Computed values

cubic MnAu2Ga in Fm-3m, no. 225, (110) face, 4.5 Å thick film / WC / work function 4.65 eV
trigonal MgLaPd2Ge2 in P-3m1, no. 164, (10-10) face, 3.7 Å thick film / PBEsol / surface energy 1.52 J/m²
LiHFeAsO5 in P-1, N substituting for O (site 4 of 5), 1 in 20 / r2SCAN (remark: not the ground state; doubtful: a label or description may not fit the structure that was computed) / mean distance from the doped site to its nearest neighbour 1.764 Å
orthorhombic TaTi5WCo5 in Imm2, no. 44 / PBEsol / density 9.316 g/cm³ / mean distance to the nearest neighbour 2.534 Å / lattice constant a 4.234 Å / lattice constant b 12.60 Å / lattice constant c 6.006 Å / mean distance from Ti to its 14 nearest neighbours 2.756 Å
cubic Ca3Ir4Sn4 in I-43m, no. 217 / SevenNet-l3i5 (machine-learned potential) / volume 24.0 Å³ per atom
tetragonal HfZrMoZn in P4mm, no. 99 / PBEsol / elastic Debye temperature 271.2 K
Ba2CuGe2O7 in P-421m, (100) surface, 4.2 Å film / PBEsol+U / computed band gap 1.48 eV
orthorhombic Ta6Cr5Mn in Immm, no. 71, (001) face, 6.5 Å thick film / PBEsol / work function 4.80 eV
tetragonal Cs2N3Br in P4/mbm, no. 127 / r2SCAN / mean electron mass 0.71 electron masses
trigonal SrMgZn2Si2 in P-3m1, no. 164, (11-20) face, 6.3 Å thick film / PBEsol / density of states within about 0.2 eV of the Fermi level 0.553 states/eV per atom
monoclinic La6SiP2S3 in C2/m, no. 12, neutral Si on the P site, supercell of 36 atoms / r2SCAN / density of states within about 0.4 eV of the Fermi level 0.298 states/eV per atom
monoclinic Hf4ZrSe10 in C2/m, no. 12, isolated sheet, 2-layer stack / r2SCAN+D3(BJ) / electron affinity 5.03 eV